Computed values

revTPSS run on SnPbSTe [R3m], gallium atom occupying a lead lattice site (Ga_Pb), 25% Ga (remark: doubtful: the moment doesn't fit the electron count, so bands are partly filled on this k-mesh) finished: total spin moment per cell = 0.545 μB, highest spin magnetic moment among all atomic sites = 0.128 μB
PBEsol run on Zr3S4Se2, neutral Zr vacancy (site 2 of 2) in a sheet, 27-atom cell (remark: doubtful: the moment doesn't fit the electron count, so bands are partly filled on this k-mesh) finished: total spin moment per cell = 1.5 μB, highest spin magnetic moment among all atomic sites = 0.362 μB
PBE run on Al2Ru [I4/mmm], neutral interstitial hydrogen (H_i), 27-atom cell (remark: doubtful) finished: total spin moment per cell = 0.103 μB, highest spin magnetic moment among all atomic sites = 0.014 μB
AM05 run on rutile TiO2 [P42/mnm], vanadium atom occupying a titanium lattice site, 1 in 8 (remark: doubtful) finished: total spin moment per cell = 0.999 μB